silver indium diselenide (No. 40) by GGA-PBEsol => heat of formation -0.33 eV atom⁻¹ [experimental value: AgInSe2 (I-42d): formation enthalpy = -241.8 kJ/mol]
Ba<sub>3</sub>SrFe<sub>2</sub>Se<sub>9</sub> (barium strontium iron selenide) (No. 156), under 6 GPa by GGA-PBEsol (remark: not the ground state) => net magnetic moment μ 0.07 μ_B/atom